Simulation summary

1. Cd3Hg2S5 (Imm2), +1.5% biaxial strain in the (001) plane: r2SCAN electron effective mass m* 0.09 m0
2. Fe3Co3Pt2 (Fmmm), -2.25% biaxial strain in the (010) plane: PBEsol (remark: doubtful) E_strained − E_unstrained 11.85 meV atom⁻¹